Simulation summary

* CrZn3 [I4/mmm], spins alternating (001) planes: r2SCAN average DOS within approximately ±0.4 eV of the Fermi level 0.487 states/eV per atom, maximum site-projected spin moment 3.550 μ_B, energy difference ΔE relative to the ferromagnetically initialised solution 103.8 meV per Cr atom
* W5Mo4Fe [P4/mmm], on the lattice of Nb5Mo4Fe: PBEsol average DOS within approximately ±0.2 eV of the Fermi level 0.611 states/eV per atom, spin polarization ratio near the Fermi energy -1.72 %, maximum site-projected spin moment 2.067 μ_B
* Na<sub>2</sub>GeI<sub>4</sub> [I4/mmm, No. 139]: PBEsol ΔE<sub>f</sub> -0.91 eV atom⁻¹
* Al<sub>5</sub>Ni<sub>3</sub>IrRu [P1, No. 1]: r2SCAN calculated band gap 0.00 eV